First-principles data

bare Ru(0001) slab, reaction Ru(acac)2(CO)2 → Ru(acac)2(CO)* + CO* (Ru(acac)2(CO)2 = bis(acetylacetonato)dicarbonylruthenium) at a full inhibitor layer of (dimethylamino)trimethylsilane (bound by SiMe3(NMe2) → SiC5H14N* + ½ H2; 1.9 per nm²), lateral cell area 1.57 nm², under 10 Pa of gas
functional: transition-state theory on rev-vdW-DF2//r2SCAN+rVV10
remark: not checked against measurements; a lower path may exist; from a constrained structure, not a true saddle; the inhibitors move aside, over an unknown barrier; the top may be a constrained point on the way into the layer; with estimated vibrations
Arrhenius activation energy E$_{a}$ with the adsorbed state as initial state, T = 250 °C: 1.28 eV
log k (base 10, k in s⁻¹) for the surface reaction from the adsorbed state at 250 °C: 1.4
log10 of the reverse rate constant in s⁻¹ at 250 °C: 0.9
log₁₀ of the forward reaction rate per surface site (s⁻¹) at 250 °C, back reaction ignored: -5.9

a-SiO$_{2}$ (F coverage: 4.1 nm⁻²), reaction F* + aniline → NHPh* + HF, lateral cell area 1.45 nm², under 10 Pa of gas
functional: transition-state theory on optB88-vdW//r2SCAN+rVV10
remark: r2SCAN+rVV10 missed its lab check on sticking probabilities; one patch of a glass that a learned potential made; the slab has a lower form
Arrhenius activation energy E$_{a}$ with the adsorbed state as initial state, T = 250 °C: 1.43 eV
log k (base 10, k in s⁻¹) for the surface reaction from the adsorbed state at 250 °C: -2.1
log10 of the reverse rate constant in s⁻¹ at 250 °C: 8.5
decadic logarithm of the reaction probability per incident molecule at 250 °C: -11.7

bare W(110) slab, reaction Hf(NMe2)4 → C8H23HfN4* + H* (by C-H scission; Hf(NMe2)4 = tetrakis(dimethylamido)hafnium) at a full inhibitor layer of trimethoxy(propyl)silane (bound by Si(nPr)(OMe)3 → SiC5H13O2* + CH2O* + ½ H2; 2.0 per nm²), less one molecule per cell,, lateral cell area 1.48 nm², under 10 Pa of gas
functional: transition-state theory on optB88-vdW//r2SCAN+rVV10
remark: not checked against measurements; the reference layer relaxed to a lower form; with estimated vibrations
Arrhenius activation energy E$_{a}$ with the adsorbed state as initial state, T = 250 °C: 0.46 eV
log k (base 10, k in s⁻¹) for the surface reaction from the adsorbed state at 250 °C: 8.7
log10 of the reverse rate constant in s⁻¹ at 250 °C: 0.9
decadic logarithm of the reaction probability per incident molecule at 250 °C: 0.0

amorphous HfO$_{2}$ with 6.7×10¹⁴ OH/cm², reaction O-H* + Hf(OtBu)4 → O-Hf(OtBu)3* + tBuOH (Hf(OtBu)4 = tetrakis(tert-butoxo)hafnium) at a full inhibitor layer of acetic acid (bound by AcOH + OH* → C2H3O2* + H2O; 6.7 per nm²), less one molecule per cell,, lateral cell area 1.19 nm², under 10 Pa of gas
functional: transition-state theory on r2SCAN+rVV10
remark: not checked against measurements; a higher saddle may lie on the way; a surface atom is drawn up, over an unknown barrier; an unconfirmed saddle; crowded by its periodic images; one patch of a glass that a learned potential made; with estimated vibrations
Arrhenius activation energy E$_{a}$ with the adsorbed state as initial state, T = 250 °C: 1.29 eV
log10 of the first-order pre-exponential factor for reaction of the adsorbed species in s⁻¹ at 250 °C: 13.1
log k (base 10, k in s⁻¹) for the surface reaction from the adsorbed state at 250 °C: 0.7

bare TiN(100), reaction [C2H3O2]* + Ru(C6H6)(chd) → [C2H3O2]Ru(C6H6)* + chd (Ru(C6H6)(chd) = (benzene)(1,3-cyclohexadiene)ruthenium) at a full inhibitor layer of acetic acid (bound by AcOH → C2H3O2* + ½ H2; 5.6 per nm²), 1.78 nm² cell, gas at 10 Pa
functional: transition-state theory on r2SCAN+rVV10
remark: not checked against measurements; a higher saddle may lie on the way; from a constrained structure, not a true saddle; the constraint may raise the top; with estimated vibrations
Arrhenius activation energy E$_{a}$ with the adsorbed state as initial state, T = 250 °C: 4.41 eV
log10 of the first-order pre-exponential factor for reaction of the adsorbed species in s⁻¹ at 250 °C: 13.0
log k (base 10, k in s⁻¹) for the surface reaction from the adsorbed state at 250 °C: -29.5
decadic logarithm of the reaction probability per incident molecule at 250 °C: -42.7

amorphous Si3N4 with 4.3 NH2 and 4.3 NH per nm², reaction N-H* + Hf(OtBu)4 → N-Hf(OtBu)3* + tBuOH (Hf(OtBu)4 = tetrakis(tert-butoxo)hafnium) at a full inhibitor layer of acetylacetone (enol) (bound by Hacac + NH2* → C5H7O2* + NH3; 3.4 per nm²), less one molecule per cell,, 1.16 nm² cell, gas at 10 Pa
functional: transition-state theory on ωB97M-V//r2SCAN+rVV10
remark: not checked against measurements; a higher saddle may lie on the way; crowded by its periodic images; its edge-sharing tetrahedra may be unusually reactive; one patch of a glass that a learned potential made; the slab has a lower form; with estimated vibrations
Arrhenius activation energy E$_{a}$ with the adsorbed state as initial state, T = 250 °C: 3.84 eV
log k (base 10, k in s⁻¹) for the surface reaction from the adsorbed state at 250 °C: -23.9

amorphous Al$_{2}$O$_{3}$ with 7.2×10¹⁴ OH/cm², reaction [C2H5O]* + MoCl5 → Cl* + [C2H5O]MoCl4 at a full inhibitor layer of ethanol (bound by EtOH + OH* → C2H5O* + H2O; 5.4 per nm²), lateral cell area 1.11 nm², under 10 Pa of gas
functional: transition-state theory on HSE06-D3(BJ)//r2SCAN+rVV10
remark: not checked against measurements; from a constrained structure, not a true saddle; one patch of a glass that a learned potential made; the slab has a lower form; with estimated vibrations
Arrhenius activation energy E$_{a}$ with the adsorbed state as initial state, T = 400 °C: 0.39 eV
log k (base 10, k in s⁻¹) for the surface reaction from the adsorbed state at 400 °C: 10.3
decadic logarithm of the reaction probability per incident molecule at 400 °C: -2.5